According to r2SCAN+rVV10, F substituting for O at the 180° domain wall on (100) in tetragonal PbTiO3 (a and b fixed to the SrTiO3 lattice, q = +1, defect site (0, 0.5, 0.5) in the paraelectric reference cell, 65 Å² of wall per defect, wall kept planar as it moves) (remark: not checked against measurements; uncorrected for its images' field, which can attract the wall) has an energy barrier for the domain wall to step through the defect in the easier direction of 0.301 eV, an activation energy for the domain wall to step through the defect (harder direction) of 0.362 eV, an overall barrier to wall passage through the defect, lower-barrier direction of 0.404 eV and a ΔE_barrier for the DW to pass the defect, overall, harder direction of 0.405 eV.
At the ωB97M-V//r2SCAN+rVV10 level, the reaction Sn* + 2 Ga(CH3)3(g) → [2 Ga in Sn's place, with 2 CH3 adsorbed]* + Sn(CH3)4(g) at a top Sn atom (originally bonded to 5 O) on uncovered (110) surface of SnO2 in the rutile structure (A = 1.29 nm² per surface cell) (remark: not checked against measurements; a state may be metastable; sensitive to the slab's thickness) shows a conversion-step reaction energy (negative = exothermic) of -4.16 eV.
At the scalar-relativistic PBE0 level, an isolated pair of neutral Na and Mg atoms (lowest electronic state found, head-on collision, by centre-of-mass energy) (remark: not checked against measurements) shows a r_min at 1000 eV of 0.3363 Å and a r_min at 3000 eV of 0.2037 Å.
At the PBEsol ΔSCF on r2SCAN+rVV10 geometries level, a surface Al atom (bonded to 3 O, and to C of the adsorbate; 0.7 Å above the adsorbate-free surface's top heavy atom) beside reacted SiMe3F (split into C2H6FSi (on Al and O) and CH3 (on Al)) on clean α-Al2O3(0001) (coverage 0.73 × 10¹⁴ cm⁻²) (remark: its lab check passed, but had no case like this; other products may be lower) shows an Al 2p3/2 BE shift from the substrate signal of -0.50 eV.
At the HSE06 level, single Ag adatom on a freestanding 1T-SnS2 monolayer (remark: such sites, shapes and spins missed their lab check) shows a vertical distance of Ag above the outermost atomic plane, charge 0 of 1.54 Å, a net Bader charge of Ag in the 0 charge state of 0.52 e, a net spin magnetic moment (q = -1) of 0.0 μ_B, a minimum Ag–S distance for defect charge -1 of 2.52 Å, a vertical distance of Ag above the outermost atomic plane, charge -1 of 0.77 Å and a net Bader charge of Ag in the -1 charge state of 0.39 e.
At the ωB97M-V/SMD//B3LYP-D4 level, the aqueous cleavage of the Sn-O bond of Sn(OH)3-OSn(OH)3 (a cluster model of SnO2) by HF2⁻ (no further explicit waters, etchant at 1 mol/L, a path on which the metal first binds the new group) (remark: this method missed its lab check; the metal has fewer neighbors than in many solids, so may react far more easily than its film; the metal may hold too few waters; with so few waters the separated reactants lie too high, so the etchant seems too reactive; ωB97M-V's barriers on metals are below measured ones; forms with a further bridge, which can be much lower, were left out) shows an overall free-energy barrier ΔG‡ (25 °C, largest climb from the reactants or any earlier minimum, even an off-pathway one) of 110.3 kJ/mol and a lg(k/s⁻¹) per bond from Eyring theory at 25 °C and c(etchant) = 1 mol/L of -6.5.
According to r2SCAN, an O atom (bonded to 2 In, 1 Ga and 1 Zn; 3.11 Å from the defect) at an O vacancy holding one H (charge +1; as H on metal; the missing O was bonded to 1 In and 3 Ga; nearest metals Ga at 2.0 Å, Ga at 2.3 Å, Ga at 2.4 Å, In at 2.5 Å and Ga at 3.7 Å) in amorphous InGaZnO4 (remark: such values missed their lab check; a learned potential made the glass) has a ¹⁷O quadrupole coupling constant (C_Q) of 2.81 MHz and an asymmetry parameter η of the electric field gradient tensor of 0.45.
At the rev-vdW-DF2//r2SCAN+rVV10 level, the reaction N-SiH3* + N → N-SiH2* + NH (hydrogen abstraction by a radical; following N-H* + SiH3(NiPr2) → N-SiH3* + HNiPr2; the grafted Si is bonded to one NH of the surface) on β-Si3N4(0001) with 6.0 NH2 and 6.0 NH per nm² (1.50 nm² cell) (remark: not checked against measurements) shows an overall reaction energy ΔE (isolated reactants → isolated products) of 0.15 eV, a reaction energy ΔE from non-interacting reactants to adsorbed products, desorption not included of -0.10 eV and an energy of desorption of the volatile reaction product of 0.25 eV.
At the r2SCAN+rVV10 with HSE06 band edges level, Br(Se) in 2H-MoSe2 (remark: such peaks were too low in GaN; this method missed its lab check on levels) shows an emission maximum assuming radiative hole capture by a center of charge 0 of 0.95 eV.
According to r2SCAN, a near-interface O vacancy with added NH, for a-HfO2 on a-In2O3 (z = 5.4 Å into amorphous HfO2, with z = 0 at interface 1) (remark: one site in one model; a nearby site is lower; a lower state of another sort isn't counted; a lower structure may be missing; the passivant doesn't stay bonded at the defect; includes a wider rearrangement of the stack; not checked against measurements) has a passivation energy E_pass with N2 and H2 molecules as atom reservoirs, negative for exothermic, at mid-gap EF of amorphous In2O3 of 0.51 eV and a passivation energy, NH3 in and H2 out, exothermic < 0, Fermi level at amorphous In2O3 mid-gap of 1.50 eV.
According to r2SCAN-D4/SMD//B3LYP-D4, the aqueous oxidation of the Si-Si bond of Si(OSiH3)(SiH3)2-SiH3 (a cluster model of silicon under its native oxide) by HO2⁻ (microsolvated by 3 additional H2O, c(etchant) = 1 mol/L, oxidation in multiple steps) (remark: this method missed its lab check) has a Gibbs energy change ΔG for forming the prereaction complex from the separated reactants at 25 °C of 21.8 kJ/mol, a relative Gibbs free energy of Int1 (bond unbroken, 25 °C, separated reactants = 0) of 13.6 kJ/mol, a Gibbs energy of the second transition state relative to the separated reactants (Si-O forms and Si-O breaks, 25 °C) of 21.3 kJ/mol, a Gibbs free energy of the second intermediate (adduct) relative to the separated reactants at 25 °C of -1.3 kJ/mol, a Gibbs energy of the third transition state relative to the separated reactants (Si-O forms, Si-Si breaks and O-O breaks, 25 °C) of -12.4 kJ/mol and a Gibbs free energy of the product complex relative to the separated reactants at 25 °C of -515.2 kJ/mol.
According to transition-state theory on rev-vdW-DF2//r2SCAN+rVV10, the reaction O-H* + PH2(tBu) → O-PH(tBu)* + H2 (PH2(tBu) = (tert-butyl)phosphine) on amorphous Si2N2O with 1.7 NH2, 3.4 OH and 3.4 NH per nm² (1.18 nm² cell, gas at 10 Pa) (remark: this method missed its lab check on sticking probabilities; its edge-sharing tetrahedra may be unusually reactive; one patch of a glass that a learned potential made; the slab has a lower form; with estimated vibrations) has a log10 of the site-normalised net rate (s⁻¹) at 150 °C, parallel reactions not considered of -23.3, a log10 of the site-normalised net rate (s⁻¹) at 250 °C, parallel reactions not considered of -18.9, a log10 of the site-normalised net rate (s⁻¹) at 350 °C, parallel reactions not considered of -16.0 and a log10 of the site-normalised net rate (s⁻¹) at 450 °C, parallel reactions not considered of -13.8.
According to transition-state theory with Eckart tunneling on ωB97M-V//ωB97X-D3(BJ), MoBr4 + NH3 → MoH(NH2)Br4 (gas phase, oxidative addition) (remark: this method missed its lab check on rates; needs a change of spin, so may be far slower; may be far slower at low pressure) has a common logarithm of the limiting high-pressure second-order rate constant in cm³/(molecule·s) at 100 °C via the singlet pathway of -38.3, a common logarithm of the limiting high-pressure second-order rate constant in cm³/(molecule·s) at 200 °C via the singlet pathway of -33.1, a common logarithm of the limiting high-pressure second-order rate constant in cm³/(molecule·s) at 300 °C via the singlet pathway of -29.6 and a common logarithm of the limiting high-pressure second-order rate constant in cm³/(molecule·s) at 400 °C via the singlet pathway of -27.0.
According to PBEsol, CoSi2 (space group Fm-3m) (fluorite-type structure, in biaxial tension in (100), equal strains in the plane, free along its normal) (remark: past the first instability in r2SCAN) has an in-plane Cauchy stress (σ1 + σ2)/2 under 14% biaxial strain of 27.1 GPa, an in-plane Cauchy stress (σ1 + σ2)/2 under 16% biaxial strain of 29.1 GPa, an in-plane Cauchy stress (σ1 + σ2)/2 under 18% biaxial strain of 30.6 GPa, an in-plane Cauchy stress (σ1 + σ2)/2 under 20% biaxial strain of 31.7 GPa, an in-plane Cauchy stress (σ1 + σ2)/2 under 22% biaxial strain of 32.4 GPa and an in-plane Cauchy stress (σ1 + σ2)/2 under 24% biaxial strain of 32.7 GPa.
According to r2SCAN, Cr(Zr) in t-ZrO2 (remark: a lower state may be missing; this charge state isn't settled) has a local magnetic moment on the Cr atom in charge state -4, within its PAW sphere of 3.36 μ_B.
According to PBEsol with a finer k-mesh on r2SCAN+rVV10 geometries, a zero-bias MIM junction of FE Hf0.5Zr0.5O2(111) (Pca2_1) with Ru(0001) on both sides (6 cation planes thick, ordered alloy, hcp Ru strained to fit the film, abrupt single-domain model, polarization counted from cubic fluorite, with 1/4 O removed for each outermost cation at its top interface, polarized toward the top interface) (remark: not checked against measurements; includes any change in the interface's reconstruction) has an O extraction energy from the stoichiometric interface (μO from O2 at 0 K, no correction applied) of 3.77 eV per O removed.
According to r2SCAN, the C(Si)–v(O) pair in α-quartz SiO2 (charge -2, atom: Si with 3 O at 1.66 to 1.71 Å and 1 C at 1.82 Å, 1.3 Å from the defect) has a ground-state Bader charge of Si of 2.94 e and a Bader charge difference Δq of Si (defective minus pristine crystal) of -0.29 e.
According to HSE06 (relaxed in HSE06), one Cl atom replacing one O atom in amorphous In-Ga-Zn oxide (In:Ga:Zn atomic ratio 1:1:2) (O position with first-shell Zn at 1.97, 2.07 Å and In at 2.13, 2.29 Å in the undefected host, EF at the CB minimum, (1/2)Cl2 and (1/2)O2 as energy references) (remark: a learned potential made the glass; not checked against measurements; one site in one model; includes a lasting rearrangement of the glass) has an E_form, charge state -1 of 4.20 eV.
According to vdW-DF2, 1,2,4-triazole adsorbed on TiN(111), with a full layer of O in the places of the next N, and H on one O in three (molecular adsorbate, areal density 1.08 nm⁻²) (remark: not checked against measurements; an idealized termination) has an adsorption energy E_ads (negative = exothermic) of -0.78 eV.
At the r2SCAN level, an In atom (with a share of the trapped electrons; neighbours O at 2.12, 2.15, 2.18 and 2.29 Å; nearest metal Ga at 2.66 Å; 1.68 Å from the defect) at an O vacancy holding one H (charge -1; as H on metal; the missing O was bonded to 3 In and 1 Zn; nearest metals Ga at 1.6 Å, In at 1.7 Å, In at 2.4 Å, Zn at 3.0 Å and In at 3.6 Å) in non-crystalline In–Ga–Zn oxide with [In]:[Ga]:[Zn] = 2:1:1 (remark: not checked against measurements; a learned potential made the glass; metals trap two of the electrons, and in HSE06 such forms are almost never as stable as charge +1; without the cell's charged background, about 0.2 eV higher per unit of positive charge; with the core hole its sign may differ) shows an initial-state In 1s core-level shift (CLS) from the mean In binding energy in the defect-free film of 0.04 eV and an initial-state In 1s core-level binding energy shift relative to the same atom in the defect-free structure of 0.32 eV.
According to PBEsol + defect scattering theory, Ga(Al) in cubic Al3Sc intermetallic (space group No. 221) (remark: not checked against measurements) has a residual resistivity increase per at.% of defects, dilute limit of 0.226 μΩ cm per at.%.
According to r2SCAN+rVV10 with PBEsol's Born charges and ε∞, perovskite BaTiO3 with 2 Y for Ti and 1 O vacancy in 8 formula units (lowest arrangement found, stress-free, space group P1, pseudocubic axes a ≤ b ≤ c, single domain at 0 K and fixed strain) (remark: this method missed its lab check) has an effective dielectric constant along the c axis over a ±1 MV/cm field range of 25.7, a polarization change ΔP from 0 to 1 MV/cm along the stiffer of the ±c directions of 2.14 μC/cm², an energy-storage density W at E = 1 MV/cm (E ∥ c, stiffer polarity) of 1.06 J/cm³, an induced polarization at 1 MV/cm in the softer direction along the c axis of 2.24 μC/cm² and a stored energy density at 1 MV/cm along c (softer field polarity) of 1.12 J/cm³.
According to B2GP-PLYP-D3(BJ)//ωB97X-D3(BJ), the gas-phase dissociative ionization e⁻ + OEt → HCHO + CH3⁺ + 2 e⁻ (parent molecule: ethoxyl radical) (remark: not checked against measurements; a structure keeps a stray imaginary mode) has a 0 K thermochemical threshold energy of 10.24 eV.
According to PBEsol + a Boltzmann size-effect model, hexagonal LaCu2 intermetallic (space group No. 191) (single-crystalline, specularity parameter p = 0, average over crystal orientations) (remark: not checked against measurements; its bulk resistivity comes from a calculation that missed its lab check) has a thin-film resistivity at 295 K and 5 nm thickness of 30.1 micro-ohm cm, a thin-film resistivity at 295 K and 10 nm thickness of 24.2 micro-ohm cm, a thin-film resistivity at 295 K and 20 nm thickness of 21.2 micro-ohm cm and a thin-film resistivity at 295 K and 50 nm thickness of 19.6 micro-ohm cm.